Calculated properties

[DFT (r2SCAN)] Fe3Ni4Zn [P4/mmm]: E_form = -0.12 eV per atom
[DFT (r2SCAN)] CaCo3Cu5 [P3m1] (remark: the magnetic order is undecided): largest atom-resolved magnetic moment = 1.94 μ_B, volume magnetization μ0M = 0.52 T, Fermi-level spin polarization magnitude = 23 %, energy change from FM to the most stable non-FM ordering = 0.0 meV per magnetic atom
[DFT (r2SCAN)] kappa-aluminum(III) oxide, (120)-oriented surface: γ_surf = 1.85 J/m2 [experiment: Al2O3 (phase not stated): mean surface energy = 0.905 J/m² (face)]
[rev-vdW-DF2] beryllium difluoride (BeF2) [Pbcm]: E_form = -3.33 eV per atom [experiment: BeF2 (phase not stated): formation enthalpy = -1011 kJ/mol (298 K)]
[DFT (r2SCAN)] VMnC [P4/mmm]: E_form = -0.30 eV per atom
[r2SCAN+rVV10] AlSn3Sb3 [R3m]: ρ_calc = 5.67 g/cm³, ΔE vs. competing phases = 108 meV/atom, E_coh = 3.19 eV per atom, DOS at the Fermi level = 0.33 per eV per atom
[DFT (r2SCAN)] Ti3C [P-3m1]: E_form = -0.51 eV per atom
[DFT (r2SCAN)] niobium oxide phosphate (NbO(PO4)) [P-1]: optical dielectric constant calculated with r2SCAN = 3.73
[DFT (r2SCAN)] Ga5Si [Cmce], spin-paired calculation: E_form = 0.04 eV per atom
[DFT (r2SCAN)] Mn4Ir2Pd5Cu [P4/mmm]: largest atom-resolved magnetic moment = 3.87 μ_B, volume magnetization μ0M = 0.00 T, Fermi-level spin polarization magnitude = 0.00 %, energy change from FM to the most stable non-FM ordering = -209.5 meV per magnetic atom
[r2SCAN+rVV10] cubic barium dichloride: ρ_calc = 3.57 g/cm³, ΔE vs. competing phases = 15 meV/atom, E_coh = 4.63 eV per atom [experiment: BaCl2 (Pnma): density = 3.9 g/cm³ (298 K), cohesive energy = 305.5 kcal/mol]
[evGW0] AlGeSe [P-3m1]: calculated band gap = 1.52 eV
[r2SCAN+U] La2FeRhO6 [P21/c]: ρ_calc = 7.17 g/cm³, ΔE vs. competing phases = -2 meV/atom
[DFT (r2SCAN)] YMn2IrPd2 [Pmmm]: modulus of rigidity (G) = 59 GPa, Young's modulus (Y) = 154 GPa
[DFT (r2SCAN)] CaCuZnMnSe4 [R3m] (remark: the magnetic order is undecided): total magnetic moment per atom = 0.23 μB/atom
[DFT (r2SCAN)] BaGdYSiTe2 [P3m1]: E_form = -1.48 eV per atom